Task: estimate the B3LYP result for S32 Si15 Ti1 (I4̄).
Answer: calculated E_g 3.29 eV

Q: What does HSEsol give for Ca3TeO6 (P21/c)?
A: The calculated E_g is 5.67 eV.

Task: estimate the r2SCANh result for Ge16 In1 O48 Sr15 (Fmm2).
Answer: calculated E_g 0.00 eV

Q: What does HSE06 hybrid DFT give for Ca24MnRu5O36 (P-3)?
A: The calculated E_g is 1.95 eV.

Q: What does r2SCAN meta-GGA give for La4 O4 S2 Se1 (Amm2)?
A: The calculated E_g is 2.54 eV.

Q: What does HSE06 hybrid DFT give for O9 Sc4 V2 (P3̄c1)?
A: The calculated E_g is 2.56 eV.

Task: estimate the HSE06 hybrid DFT result for Be2 H1 P1 (R3̄m).
Answer: calculated E_g 2.37 eV

Q: What does HSE06 hybrid DFT give for PS (Pbcn)?
A: The calculated E_g is 2.04 eV.

Task: estimate the r2SCAN meta-GGA result for alpha-hexacelsian (BaAl₂Si₂O₈).
Answer: calculated E_g 5.58 eV

Task: estimate the HSE06 hybrid DFT result for Gd1 La2 O3 (P3̄m1).
Answer: calculated E_g 0.00 eV

Task: estimate the HSE06 hybrid DFT result for Cd2 Mg1 Se3 (Imm2).
Answer: calculated E_g 2.16 eV

Task: estimate the HSE06 hybrid DFT result for delafossite YCuO₂ (R3̄m).
Answer: calculated E_g 3.91 eV
Measurements on YCuO2 (phase not stated) find an optical gap of 3.5 eV.